Calculated properties

gas-phase dissociative electron attachment e⁻ + MgEt(NH2) → MgEt + NH2⁻ / CCSD(T)//ωB97X-D3(BJ) (remark: not checked against measurements) / 0 K thermochemical limit for the reaction: 2.91 eV
SiCl₃CHSiCl₃⁻ formation by electron attachment to gas-phase CH₂(SiCl₃)₂ with loss of a neutral hydrogen atom, parent molecule: bis(trichlorosilyl)methane / ωB97M-V//ωB97X-D3(BJ) (remark: not checked against measurements) / 0 K thermochemical limit for the reaction: 0.79 eV
gas-phase dissociative ionization e⁻ + SiH2(iBu) → SiH2 + iBu⁺ (rearranged) + 2 e⁻ / r²SCAN-D4//ωB97X-D3(BJ) (remark: not checked against measurements) / 0 K thermochemical limit for the reaction: 9.25 eV
e + CHBr → H + CBr+ + 2e (dissociative ionization, gas phase) / r²SCAN-D4//ωB97X-D3(BJ) (remark: a ground state's spin is unsure) / 0 K thermochemical limit for the reaction: 12.35 eV